Simulation summary

Within r2SCAN+rVV10, 2H-niobium(IV) selenide (P63/mmc, No. 194) (remark: the magnetic order is undecided) is found to have a net magnetic moment μ of 0.29 Bohr magnetons per atom. CrBaSe3 (P63/mmc, No. 194) was studied in PBE, where its net magnetic moment μ equals 0.00 Bohr magnetons per atom. Ni3MgB2 (P6222, No. 180) was studied in PBEsol, where its net magnetic moment μ equals 0.00 Bohr magnetons per atom. Within r2SCAN+D4, disilicon hexabromide (SiBr3) (C2/m, No. 12) is found to have a net magnetic moment μ of 0.00 Bohr magnetons per atom. Within PBEsol, La3Y3FePb2 (P-62m) is found to have a net magnetic moment μ of 0.00 Bohr magnetons per atom. Within r²SCAN, dizirconium silicide (Zr2Si) (I4/mcm, No. 140) is found to have a net magnetic moment μ of 0.00 Bohr magnetons per atom. Within PBE, Co3PdN (Pm-3m) is found to have a net magnetic moment μ of 1.03 Bohr magnetons per atom. (C4H6O2)(Br2) (P21/c) was studied in r2SCAN+D4, where its net magnetic moment μ equals 0.00 Bohr magnetons per atom. Within r2SCAN+U, Mn3(AsO4)2 (C2/m) is found to have a net magnetic moment μ of 0.00 Bohr magnetons per atom. Within r2SCAN+rVV10, Mg2KPCl2 (P-3m1, No. 164) is found to have a net magnetic moment μ of 0.00 Bohr magnetons per atom. Ta2O2Cl5 (C2/m) was studied in r2SCAN+rVV10, where its net magnetic moment μ equals 0.00 Bohr magnetons per atom. Within r²SCAN, alpha-trisilicon tetranitride is found to have a net magnetic moment μ of 0.00 Bohr magnetons per atom. Cu4MnMgH (F-43m, No. 216) was studied in r²SCAN, where its net magnetic moment μ equals 0.61 Bohr magnetons per atom. Within PBE, Ta2HfFeO8 (P2, No. 3) is found to have a net magnetic moment μ of 0.00 Bohr magnetons per atom. Th2SbON (Cmme, No. 67) was studied in HSE06, where its net magnetic moment μ equals 0.00 Bohr magnetons per atom. Within r2SCAN+rVV10, Bi3Y5 (I4/mmm, No. 139) (remark: the magnetic order is undecided) is found to have a net magnetic moment μ of 0.12 Bohr magnetons per atom. Within PBE, InVRh2 (Fm-3m, No. 225) is found to have a net magnetic moment μ of 0.45 Bohr magnetons per atom. Cs2PdBiAs (Ama2) was studied in r²SCAN, where its net magnetic moment μ equals 0.00 Bohr magnetons per atom. Be3B2O3N2 (Cmc21) was studied in PBE, where its net magnetic moment μ equals 0.00 Bohr magnetons per atom. Mg2BaLi2Si2 (R-3m, No. 166) was studied in r²SCAN, where its net magnetic moment μ equals 0.00 Bohr magnetons per atom. VBa2NaO5 (I4cm, No. 108) was studied in r²SCAN, where its net magnetic moment μ equals 0.00 Bohr magnetons per atom. Within r2SCAN+rVV10, NiAgBr3 (R-3, No. 148) is found to have a net magnetic moment μ of 0.00 Bohr magnetons per atom. Be2W (P6/mmm, No. 191) was studied in PBE, where its net magnetic moment μ equals 0.00 Bohr magnetons per atom. MoV3O8 (Cmmm, No. 65) was studied in r²SCAN, where its net magnetic moment μ equals 0.42 Bohr magnetons per atom.